Calculated properties

1. N1 Ta1 Ti1 (space group No. 156): r2SCAN meta-GGA permittivity at 633 nm (ε1) 4.7, permittivity at 633 nm (ε2) 21